DFT results

Within B3LYP-D4/C-PCM, the second intermediate in the aqueous cleavage of the Si-N bond of SiF3-NHSiH3 (a cluster model of silicon nitride) by acetic acid (3 further explicit waters, etchant at 1 mol/L, associative path; at this point: adduct) is found to have a distance between the central Si and the leaving N of 1.751 Å, a Si–O distance to the incoming group of 1.682 Å and a ∠(new bond, bond to LG) of 121 °.
Within B3LYP-D4/C-PCM, the second transition structure in the reaction where NH3 cleaves the Si–N bond of Si(NH2)3–NHSiH3 (a molecular model of silicon nitride) in water (3 further explicit waters, etchant at 1 mol/L, associative path; at this point: H transfer) is found to have a distance between the central Si and the leaving N of 1.917 Å and an abs(ν_imag) of 781 1/cm.
Within B3LYP-D4/C-PCM, the fifth transition state in the aqueous cleavage of the Si-N bond of Si(NH2)2F-NHSiH3 (a cluster model of silicon nitride) by F⁻ (4 further explicit waters, etchant at 1 mol/L, associative path; at this point: Si-N breaks) is found to have a distance between the central Si and the leaving N of 2.668 Å and an abs(ν_imag) of 107 1/cm.
Within B3LYP-D4/C-PCM, the fourth intermediate in the aqueous cleavage of the Si-N bond of Si(NHSiH3)2(NH2)-NH2 (a cluster model of silicon nitride) by water (helped by H3PO4) (3 further explicit waters, etchant at 1 mol/L, associative path; at this point: adduct) is found to have a distance between the central Si and the leaving N of 1.979 Å.
intermediate IM1 of aqueous-phase Si–N cleavage by H2SO4 in the Si3N4 model cluster Si(NH2)3-NHSiH3 (3 further explicit waters, etchant at 1 mol/L, its parts already together, associative path; at this point: adduct) was studied in B3LYP-D4/C-PCM, where its distance between the central Si and the leaving N equals 1.707 Å, its Si–O distance to the incoming group equals 1.908 Å and its ∠(new bond, bond to LG) equals 89 °.
Within B3LYP-D4/C-PCM, the fifth transition state in the aqueous cleavage of the Si-N bond of Si(NH2)2(OH)-NHSiH3 (a cluster model of silicon nitride) by water (helped by H3PO4) (3 further explicit waters, etchant at 1 mol/L, associative path; at this point: Si-O breaks) is found to have a distance between the central Si and the leaving N of 1.725 Å and an abs(ν_imag) of 44 1/cm.
Within B3LYP-D4/C-PCM, the first intermediate in the aqueous cleavage of the Si-N bond of Si(NH2)2(OH)-NHSiH3 (a cluster model of silicon nitride) by water (helped by F⁻) (3 further explicit waters, etchant at 1 mol/L, associative path; at this point: adduct) is found to have a distance between the central Si and the leaving N of 1.747 Å.
the first transition state in the aqueous cleavage of the Si-N bond of Si(OSiH3)2(OH)-NHSiH3 (a cluster model of silicon oxynitride) by HF2⁻ (3 further explicit waters, etchant at 1 mol/L, associative path; at this point: Si-F forms) was studied in B3LYP-D4/C-PCM, where its distance between the central Si and the leaving N equals 1.757 Å, its abs(ν_imag) equals 118 1/cm, its forming Si–F bond distance equals 2.318 Å and its attack angle relative to the bond to the leaving group equals 79 °.
the fifth transition state in the aqueous cleavage of the Si-N bond of Si(NH2)3-NHSiF3 (a cluster model of silicon nitride) by acid hydrolysis with H3O⁺ (3 further explicit waters, etchant at 1 mol/L, associative path; at this point: Si-N breaks and H transfer) was studied in B3LYP-D4/C-PCM, where its distance between the central Si and the leaving N equals 2.892 Å and its abs(ν_imag) equals 108 1/cm.
Within B3LYP-D4/C-PCM, the second intermediate in the aqueous cleavage of the Si-N bond of Si(NH2)2F-NHSiH3 (a cluster model of silicon nitride) by acid hydrolysis with H3O⁺ (no further explicit waters, etchant at 1 mol/L, associative path; at this point: adduct) is found to have a distance between the central Si and the leaving N of 1.955 Å, a Si–O distance to the incoming group of 1.656 Å and a ∠(new bond, bond to LG) of 87 °.
Within B3LYP-D4/C-PCM, the first transition state for cleavage of the Si-N bond in the silicon nitride cluster model SiF3-NHSiH3 by aqueous OH⁻ (3 further explicit waters, etchant at 1 mol/L, associative path; at this point: Si-O forms and H transfer) is found to have a distance between the central Si and the leaving N of 1.660 Å, an abs(ν_imag) of 62 1/cm, a forming Si–O bond distance of 2.869 Å and an attack angle relative to the bond to the leaving group of 79 °.
the second transition state in the aqueous cleavage of the Si-N bond of Si(NH2)F2-NH2 (a cluster model of silicon nitride) by HF with H3O⁺ (3 further explicit waters, etchant at 1 mol/L, its parts already together, associative path; at this point: H transfer) was studied in B3LYP-D4/C-PCM, where its distance between the central Si and the leaving N equals 1.926 Å and its abs(ν_imag) equals 899 1/cm.
the third transition state in the aqueous cleavage of the Si-N bond of SiH(NH2)2-NHSiH3 (a cluster model of hydrogen-rich nitride or polysilazane) by F⁻ (3 further explicit waters, etchant at 1 mol/L, associative path; at this point: Si-N breaks) was studied in B3LYP-D4/C-PCM, where its distance between the central Si and the leaving N equals 2.938 Å and its abs(ν_imag) equals 121 1/cm.
Within B3LYP-D4/C-PCM, the third intermediate in the aqueous cleavage of the Si-N bond of Si(NHSiH3)(OSiH3)(OH)-NHSiH3 (a cluster model of silicon oxynitride) by HF2⁻ (3 further explicit waters, etchant at 1 mol/L, associative path; at this point: adduct) is found to have a distance between the central Si and the leaving N of 2.017 Å, a Si–F distance to the incoming group of 1.722 Å and a ∠(new bond, bond to LG) of 177 °.
Within ωB97X-D3(BJ), the gas-phase reaction Si(CH3)3(N(CH3)2) + SiH3OH → Si(CH3)3(OSiH3) + HN(CH3)2 (second reactant: a molecular model of a lone silanol, in its smallest model; surface modeled: silica) is found to have a length of the first reactant's silicon–nitrogen bond undergoing reaction of 1.74 Å, a Mayer's bond order for the reacting silicon-nitrogen bond in the first-listed reactant of 1.07, a net charge on the Si atom in reactant 1 by Hirshfeld partitioning of 0.41 e, a length of the hydrogen–oxygen bond that reacts in the second reactant of 0.96 Å and a Mayer bond order (MBO) of the reactive H–O bond in the second reactant of 0.94.
intermediate IM1 of aqueous-phase Si–N cleavage by H2SO4 in the Si3N4 model cluster Si(NH2)2F-NHSiH3 (3 further explicit waters, etchant at 1 mol/L, its parts already together, associative path; at this point: adduct) was studied in B3LYP-D4/C-PCM, where its distance between the central Si and the leaving N equals 1.707 Å, its Si–O distance to the incoming group equals 1.882 Å and its ∠(new bond, bond to LG) equals 90 °.
Within B3LYP-D4/C-PCM, the second transition state (TS2) for breaking the Si-N bond of the Si3N4 model cluster Si(NH2)3-NHSiH3 with HF2⁻(aq) (3 further explicit waters, etchant at 1 mol/L, associative path; at this point: H transfer) is found to have a distance between the central Si and the leaving N of 1.837 Å and an abs(ν_imag) of 251 1/cm.
the fifth transition state in the aqueous cleavage of the Si-N bond of Si(NH2)2(OH)-N(SiH3)2 (a cluster model of silicon nitride) by water (helped by H3PO4) (3 further explicit waters, etchant at 1 mol/L, associative path; at this point: Si-O breaks) was studied in B3LYP-D4/C-PCM, where its distance between the central Si and the leaving N equals 1.766 Å and its abs(ν_imag) equals 72 1/cm.
Within B3LYP-D4/C-PCM, the second transition state in the aqueous cleavage of the Si-N bond of Si(SiH3)(NH2)2-NHSiH3 (a cluster model of silicon-rich nitride) by F⁻ (3 further explicit waters, etchant at 1 mol/L, associative path; at this point: H transfer) is found to have a distance between the central Si and the leaving N of 1.971 Å and an abs(ν_imag) of 960 1/cm.
the first transition state in the aqueous cleavage of the Si-N bond of Si(NH2)3-N(SiH3)2 (a cluster model of silicon nitride) by water (helped by HF) (3 further explicit waters, etchant at 1 mol/L, associative path; at this point: Si-O forms) was studied in B3LYP-D4/C-PCM, where its distance between the central Si and the leaving N equals 1.724 Å, its abs(ν_imag) equals 58 1/cm, its forming Si–O bond distance equals 2.631 Å and its attack angle relative to the bond to the leaving group equals 83 °.
Within B3LYP-D4/C-PCM, the third intermediate in the aqueous cleavage of the Si-N bond of Si(OSiH3)2(OH)-NHSiH3 (a cluster model of silicon oxynitride) by F⁻ (3 further explicit waters, etchant at 1 mol/L, associative path; at this point: adduct) is found to have a distance between the central Si and the leaving N of 2.079 Å, a Si–F distance to the incoming group of 1.735 Å and a ∠(new bond, bond to LG) of 172 °.
Within B3LYP-D4/C-PCM, the first transition state in the aqueous cleavage of the Si-N bond of Si(OH)2-NH in the ring Si(OH)2NH(SiH2NH)2 (a cluster model of silicon nitride) by HF2⁻ (3 further explicit waters, etchant at 1 mol/L, associative path; at this point: Si-F forms) is found to have a distance between the central Si and the leaving N of 1.832 Å, an abs(ν_imag) of 162 1/cm, a forming Si–F bond distance of 2.234 Å and an attack angle relative to the bond to the leaving group of 80 °.
Within B3LYP-D4/C-PCM, the first transition state for Si-N bond cleavage by HF with H3O⁺ in the SiCN cluster model Si(CH3)(OH)2-NHSiH3 in water (3 further explicit waters, etchant at 1 mol/L, its parts already together, associative path; at this point: Si-F forms and 2 H transfers) is found to have a distance between the central Si and the leaving N of 1.864 Å, an abs(ν_imag) of 190 1/cm, a forming Si–F bond distance of 2.359 Å and an attack angle relative to the bond to the leaving group of 171 °.
the second intermediate in the aqueous cleavage of the Si-N bond of SiF-NH at a corner of the cage Si4(NH)6, whose other corners bear H (a cluster model of silicon nitride) by H3PO4 (3 further explicit waters, etchant at 1 mol/L, associative path; at this point: adduct) was studied in B3LYP-D4/C-PCM, where its distance between the central Si and the leaving N equals 2.086 Å, its Si–O distance to the incoming group equals 1.665 Å and its ∠(new bond, bond to LG) equals 82 °.